Computed values

Crystal & System & Method & Remark & Result \\
\hline
ferroelectric orthorhombic HfO$_2$ (space group Pca21) with 1.56% of the anion sites occupied by S & no applied stress or strain, modeled with a Hf$_{32}$O$_{63}$S cell & DFT (r2SCAN) & - & average clamped static dielectric constant 22.2; static dielectric tensor component ε$_{11}$ at fixed strain, with 1 along the long axis a 19.8; static relative permittivity ε$_r$ along the b axis at constant strain 24.2; static relative permittivity ε$_r$ along the polar c-axis at constant strain 22.6 \\
Gd–Ge co-doped polar o-phase Hf$_{0.5}$Zr$_{0.5}$O$_2$ (Pca2_1) with Gd on 6.25% and Ge on 3.12% of cation sites, compensated by vacancies on 1.56% of O sites & zero stress, one Zr$_{15}$Hf$_{14}$Gd$_2$GeO$_{63}$ special quasirandom structure (SQS) & hybrid DFT (HSE06) & - & average clamped static dielectric constant 24.1; static dielectric tensor component ε$_{11}$ at fixed strain, with 1 along the long axis a 20.2; static relative permittivity ε$_r$ along the b axis at constant strain 25.2; static relative permittivity ε$_r$ along the polar c-axis at constant strain 27.0 \\
P21/c monoclinic phase of ZrO$_2$ with Al dopants on 3.12% of cation sites and V co-dopants on 3.12% & zero stress, one Zr$_{30}$AlVO$_{64}$ special quasirandom structure (SQS) & r2SCAN+rVV10 & - & average clamped static dielectric constant 20.6; minimum principal value of the static relative permittivity tensor at fixed strain 16.7; middle eigenvalue of the static dielectric tensor at fixed strain 21.5; highest principal component of the static clamped-strain permittivity 23.4 \\
cation–anion co-doped tetragonal HfO$_2$ (P42/nmc) with Y on 3.12% of cation sites and H on 1.56% of anion sites & zero stress, one Hf$_{31}$YO$_{63}$H special quasirandom structure (SQS) & DFT-PBEsol & the same calculation in r2SCAN+rVV10 missed its lab check; functionals disagree widely & average clamped static dielectric constant 97.3; minimum principal value of the static relative permittivity tensor at fixed strain 18.5; middle eigenvalue of the static dielectric tensor at fixed strain 130.4; highest principal component of the static clamped-strain permittivity 142.9 \\
polar orthorhombic (Pca21) ZrO2 with Al on 12.5% of the cation sites and compensating vacancies on 3.12% of the O sites & (001) film at +2% biaxial strain, one quasi-random Zr28Al4O62 cell & r2SCAN+rVV10 & not checked against measurements; the polar phase is strongly distorted; a more distorted form of the stress-free polar phase is lower; linear only in small fields & average clamped static dielectric constant 33.3; static dielectric constant perpendicular to the film plane at constant strain 45.1; static dielectric tensor component ε$_{11}$ at fixed strain, with 1 along the long axis a 22.4; static relative permittivity ε$_r$ along the b axis at constant strain 32.3; static relative permittivity ε$_r$ along the polar c-axis at constant strain 45.1 \\
rocksalt MgO with 2 Mg replaced by Cd in a supercell of 16 formula units & one quasi-random cell, stress-free, space group Fmmm, pseudocubic axes a ≤ b ≤ c, single domain at 0 K and fixed strain & DFT (LDA) & the same calculation in r2SCAN+rVV10 missed its lab check; r2SCAN+rVV10 misses the rise in permittivity seen in real (Be,Mg)O films & average static dielectric constant 11.6; static dielectric constant along a 11.5; static ε$_r$ along b 11.5; static relative permittivity along the c axis 11.7 \\
Ruddlesden-Popper Sr5Ti4O13 with 2 La for Sr and 2 Sc for Ti in 2 formula units & lowest arrangement found, stress-free, space group P-1, the ideal Ruddlesden-Popper cell's axes a ≤ b, single domain at 0 K and fixed strain & DFT-PBEsol & the same calculation in r2SCAN+rVV10 missed its lab check & average static dielectric constant 91.8; static dielectric constant along a 145; static ε$_r$ along b 97.3; static relative permittivity along the c axis 32.8 \\
monoclinic (P21/c) HfO2 with La on 6.25% of the cation sites and P on 6.25% of the cation sites & stress-free, one quasi-random Hf28La2P2O64 cell & DFT-PBEsol & - & average clamped static dielectric constant 19.2; minimum principal value of the static relative permittivity tensor at fixed strain 16.1; middle eigenvalue of the static dielectric tensor at fixed strain 18.2; highest principal component of the static clamped-strain permittivity 23.2 \\
anatase-phase TiO$_2$ in which 1 Zn and 2 Ta replace Ti atoms in a cell of 16 formula units & most stable of the configurations tested, unstressed P$\bar{4}$m2 structure, axes as in ideal anatase with a ≤ b, single-domain constant-strain values at 0 K & r2SCAN+rVV10 with PBEsol's Born charges and ε∞ & this method missed its lab check & average static dielectric constant 45.5; static dielectric constant along a 56.0; static ε$_r$ along b 56.0; static relative permittivity along the c axis 24.5 \\
polar orthorhombic (Pca21) ZrO2 with La on 3.12% of the cation sites and H on 1.56% of the anion sites & stress-free, one quasi-random Zr31LaO63H cell & DFT-PBEsol & - & average clamped static dielectric constant 26.5; static dielectric tensor component ε$_{11}$ at fixed strain, with 1 along the long axis a 22.7; static relative permittivity ε$_r$ along the b axis at constant strain 28.9; static relative permittivity ε$_r$ along the polar c-axis at constant strain 27.9 \\
HfO$_2$, tetragonal, S.G. P42/nmc, cation sites 6.25% Sc and 6.25% V & zero stress, one Hf$_{28}$Sc$_2$V$_2$O$_{64}$ special quasirandom structure (SQS) & hybrid DFT (HSE06) & the same calculation in r2SCAN+rVV10 missed its lab check; the tetragonal cell is distorted, and is tetragonal only on average; the cell is held, and may deform if free & average clamped static dielectric constant 54.5; minimum principal value of the static relative permittivity tensor at fixed strain 21.7; middle eigenvalue of the static dielectric tensor at fixed strain 41.4; highest principal component of the static clamped-strain permittivity 100.3 \\
Y- and F-doped o-HfO$_2$ (Pca2₁), Y on 3.12% of cation sites and F on 1.56% of anion sites & zero stress, one Hf$_{31}$YO$_{63}$F special quasirandom structure (SQS) & DFT (r2SCAN) & - & average clamped static dielectric constant 21.5; static dielectric tensor component ε$_{11}$ at fixed strain, with 1 along the long axis a 19.0; static relative permittivity ε$_r$ along the b axis at constant strain 23.3; static relative permittivity ε$_r$ along the polar c-axis at constant strain 22.1 \\
rocksalt CaO with 1 Ca replaced by Be in a supercell of 16 formula units & SG R3m, relaxed to stress = 0, a$_{pc}$ ≤ b$_{pc}$ ≤ c$_{pc}$, 1 domain, 0 K, const. strain & r2SCAN+rVV10 with PBEsol's Born charges and ε∞ & this method missed its lab check & average static dielectric constant 13.3; static dielectric constant along a 13.3; static ε$_r$ along b 13.3; static relative permittivity along the c axis 13.3 \\
ZrO$_2$ with the monoclinic P21/c structure, Sc acceptors on 12.5% of the cation sublattice, O-site vacancies (3.12%) providing charge compensation & -2% biaxial strain relative to the polar phase's (001) plane, lowest-energy orientation for this phase, one Zr$_{28}$Sc$_4$O$_{62}$ SQS cell & r2SCAN+rVV10 & not checked against measurements & average clamped static dielectric constant 18.0; clamped static out-of-plane κ for the long axis along the film normal and the 2-fold axis in the film plane 16.1; ε$_∞$ (mean) 4.79; minimum principal value of the static relative permittivity tensor at fixed strain 15.7; middle eigenvalue of the static dielectric tensor at fixed strain 18.9; highest principal component of the static clamped-strain permittivity 19.4 \\
anatase TiO$_2$ supercell of 16 formula units containing 4 V substituted for Ti and 1 Ti vacancy & lowest in energy of the arrangements tried, relaxed to σ$_{ij}$ = 0, C2 space group, ideal anatase frame with a ≤ b, one domain, fixed-strain response at 0 K & r2SCAN+rVV10 with PBEsol's Born charges and ε∞ & this method missed its lab check; the cell is polar, so this may be a frozen ferroelectric's response & average static dielectric constant 76.6; static dielectric constant along a 102; static ε$_r$ along b 102; static relative permittivity along the c axis 26.0 \\
polar o-Hf$_{0.5}$Zr$_{0.5}$O$_2$ co-doped on the cation sublattice with Al (9.38%) and V (9.38%) & zero stress, one Hf$_{13}$Zr$_{13}$Al$_3$V$_3$O$_{64}$ special quasirandom structure (SQS) & DFT-PBEsol & linear only in small fields & average clamped static dielectric constant 32.5; static dielectric tensor component ε$_{11}$ at fixed strain, with 1 along the long axis a 32.6; static relative permittivity ε$_r$ along the b axis at constant strain 30.7; static relative permittivity ε$_r$ along the polar c-axis at constant strain 34.0 \\
tetragonal (P42/nmc) ZrO2 with Y on 6.25% of the cation sites and W on 3.12% of the cation sites & stress-free, one quasi-random Zr29Y2WO64 cell & r2SCAN+rVV10 & this method missed its lab check & average clamped static dielectric constant 38.9; minimum principal value of the static relative permittivity tensor at fixed strain 22.1; middle eigenvalue of the static dielectric tensor at fixed strain 43.6; highest principal component of the static clamped-strain permittivity 51.1 \\
Hf$_{0.5}$Zr$_{0.5}$O$_2$, tetragonal, S.G. P42/nmc, cation sites 6.25% Ge and 6.25% Ce & zero stress, one Hf$_{14}$Zr$_{14}$Ge$_2$Ce$_2$O$_{64}$ special quasirandom structure (SQS) & r2SCAN+rVV10 & this method missed its lab check; functionals disagree widely & average clamped static dielectric constant 32.4; minimum principal value of the static relative permittivity tensor at fixed strain 27.6; middle eigenvalue of the static dielectric tensor at fixed strain 31.5; highest principal component of the static clamped-strain permittivity 38.0 \\
Al- and Cl-doped o-ZrO$_2$ (Pca2₁), Al on 6.25% of cation sites and Cl on 3.12% of anion sites & zero stress, one Zr$_{30}$Al$_2$O$_{62}$Cl$_2$ special quasirandom structure (SQS) & hybrid DFT (HSE06) & - & average clamped static dielectric constant 26.3; static dielectric tensor component ε$_{11}$ at fixed strain, with 1 along the long axis a 19.7; static relative permittivity ε$_r$ along the b axis at constant strain 28.2; static relative permittivity ε$_r$ along the polar c-axis at constant strain 31.1 \\
perovskite KNbO3 & (111) film at -2% biaxial strain, space group R3m, pseudocubic axes a ≤ b ≤ c, single domain at 0 K and fixed strain & r2SCAN+rVV10 with PBEsol's Born charges and ε∞ & this method missed its lab check; the cell is polar, so this may be a frozen ferroelectric's response & average static dielectric constant 51.6; total (electronic + ionic) out-of-plane dielectric constant 38.7; static dielectric constant along a 51.6; static ε$_r$ along b 51.6; static relative permittivity along the c axis 51.6 \\
sodium-doped tetragonal Hf$_{0.5}$Zr$_{0.5}$O$_2$ (space group P42/nmc) with Na on 6.25% of its cation sites and compensating vacancies on 4.69% of its O sites & zero stress, one Hf$_{15}$Zr$_{15}$Na$_2$O$_{61}$ special quasirandom structure (SQS) & DFT-PBEsol & the same calculation in r2SCAN+rVV10 missed its lab check; the tetragonal cell is distorted, and is tetragonal only on average; linear only in small fields & average clamped static dielectric constant 30.0; minimum principal value of the static relative permittivity tensor at fixed strain 27.8; middle eigenvalue of the static dielectric tensor at fixed strain 29.7; highest principal component of the static clamped-strain permittivity 32.5 \\
aluminum-doped tetragonal Hf$_{0.75}$Zr$_{0.25}$O$_2$ (space group P42/nmc) with Al on 6.25% of its cation sites and compensating vacancies on 1.56% of its O sites & zero stress, one Hf$_{23}$Zr$_7$Al$_2$O$_{63}$ special quasirandom structure (SQS) & DFT (LDA) & the same calculation in r2SCAN+rVV10 missed its lab check; the tetragonal cell is distorted, and is tetragonal only on average; the cell is held, and may deform if free & average clamped static dielectric constant 38.8; minimum principal value of the static relative permittivity tensor at fixed strain 22.1; middle eigenvalue of the static dielectric tensor at fixed strain 42.2; highest principal component of the static clamped-strain permittivity 52.2 \\
Ga–Sc co-doped polar o-phase Hf$_{0.5}$Zr$_{0.5}$O$_2$ (Pca2_1) with Ga on 3.12% and Sc on 3.12% of cation sites, compensated by vacancies on 1.56% of O sites & zero stress, one Hf$_{15}$Zr$_{15}$GaScO$_{63}$ special quasirandom structure (SQS) & r2SCAN+rVV10 & - & average clamped static dielectric constant 23.2; static dielectric tensor component ε$_{11}$ at fixed strain, with 1 along the long axis a 20.3; static relative permittivity ε$_r$ along the b axis at constant strain 24.2; static relative permittivity ε$_r$ along the polar c-axis at constant strain 25.3 \\
tetragonal (P42/nmc) Hf0.5Zr0.5O2 with Gd on 6.25% of the cation sites, Ti on 3.12% of the cation sites and compensating vacancies on 1.56% of the O sites & stress-free, one quasi-random Zr15Hf14Gd2TiO63 cell & DFT (r2SCAN) & the same calculation in r2SCAN+rVV10 missed its lab check & average clamped static dielectric constant 47.0; minimum principal value of the static relative permittivity tensor at fixed strain 21.4; middle eigenvalue of the static dielectric tensor at fixed strain 54.5; highest principal component of the static clamped-strain permittivity 64.9 \\
La–Y co-doped polar o-phase HfO$_2$ (Pca2_1) with La on 3.12% and Y on 3.12% of cation sites, compensated by vacancies on 1.56% of O sites & zero stress, one Hf$_{30}$LaYO$_{63}$ special quasirandom structure (SQS) & DFT (LDA) & - & average clamped static dielectric constant 21.5; static dielectric tensor component ε$_{11}$ at fixed strain, with 1 along the long axis a 19.5; static relative permittivity ε$_r$ along the b axis at constant strain 23.0; static relative permittivity ε$_r$ along the polar c-axis at constant strain 22.1 \\
monoclinic ZrO$_2$ of space group P21/c doped with V at a 6.25% cation-site fraction and N at a 3.12% anion-site fraction & zero stress, one Zr$_{30}$V$_2$O$_{62}$N$_2$ special quasirandom structure (SQS) & hybrid DFT (HSE06) & - & average clamped static dielectric constant 20.1; minimum principal value of the static relative permittivity tensor at fixed strain 17.6; middle eigenvalue of the static dielectric tensor at fixed strain 21.3; highest principal component of the static clamped-strain permittivity 21.4 \\
lanthanum-doped tetragonal HfO$_2$ (P42/nmc) with a dopant cation fraction of 12.5%, compensating oxygen vacancies at a site fraction of 3.12% and the dopants filling neighboring cation planes one by one along the polar phase's c direction & no applied stress or strain, modeled with a Hf$_{28}$La$_4$O$_{62}$ cell & hybrid DFT (HSE06) & the same calculation in r2SCAN+rVV10 missed its lab check; the tetragonal cell is distorted, and is tetragonal only on average; the cell is held, and may deform if free & average clamped static dielectric constant 29.0; minimum principal value of the static relative permittivity tensor at fixed strain 23.2; middle eigenvalue of the static dielectric tensor at fixed strain 29.0; highest principal component of the static clamped-strain permittivity 34.9 \\
perovskite polymorph of NaTaO$_3$ & (001) film at +2% biaxial strain, monoclinic Cm, pseudocubic axes named so that a ≤ b, single-domain state at 0 K with strain fixed & DFT-PBEsol & the same calculation in r2SCAN+rVV10 missed its lab check; a very soft mode makes the permittivity uncertain normal to the film; the cell is polar, so this may be a frozen ferroelectric's response; the soft mode is very sensitive to the pseudopotentials & average static dielectric constant 237; total (electronic + ionic) out-of-plane dielectric constant 83.7; static dielectric constant along a 164; static ε$_r$ along b 463; static relative permittivity along the c axis 83.7 \\
perovskite BaZrO$_3$ with 1 Ba substituting for Zr and 1 O vacancy per 8 formula units & minimum-energy configuration among those sampled, fully optimized, P1 symmetry, a ≤ b ≤ c in pseudocubic notation, monodomain, clamped-cell response at 0 K & r2SCAN+rVV10 with PBEsol's Born charges and ε∞ & this method missed its lab check; a very soft mode makes the permittivity uncertain along one axis; the cell is polar, so this may be a frozen ferroelectric's response & average static dielectric constant 47.9; static dielectric constant along a 38.4; static ε$_r$ along b 49.9; static relative permittivity along the c axis 55.4 \\
polar o-Hf$_{0.5}$Zr$_{0.5}$O$_2$ co-doped on the cation sublattice with Zn (3.12%) and W (3.12%) & zero stress, one Hf$_{15}$Zr$_{15}$ZnWO$_{64}$ special quasirandom structure (SQS) & hybrid DFT (HSE06) & - & average clamped static dielectric constant 24.0; static dielectric tensor component ε$_{11}$ at fixed strain, with 1 along the long axis a 20.5; static relative permittivity ε$_r$ along the b axis at constant strain 25.9; static relative permittivity ε$_r$ along the polar c-axis at constant strain 25.7 \\
polar orthorhombic (Pca21) ZrO2 with Sc on 3.12% of the cation sites and H on 1.56% of the anion sites & stress-free, one quasi-random Zr31ScO63H cell & DFT (LDA) & - & average clamped static dielectric constant 24.2; static dielectric tensor component ε$_{11}$ at fixed strain, with 1 along the long axis a 21.0; static relative permittivity ε$_r$ along the b axis at constant strain 26.2; static relative permittivity ε$_r$ along the polar c-axis at constant strain 25.6 \\
P21/c monoclinic phase of ZrO$_2$ with Sr dopants on 6.25% of cation sites and W co-dopants on 6.25% & zero stress, one Zr$_{28}$Sr$_2$W$_2$O$_{64}$ special quasirandom structure (SQS) & r2SCAN+rVV10 & - & average clamped static dielectric constant 21.6; minimum principal value of the static relative permittivity tensor at fixed strain 17.3; middle eigenvalue of the static dielectric tensor at fixed strain 23.1; highest principal component of the static clamped-strain permittivity 24.4 \\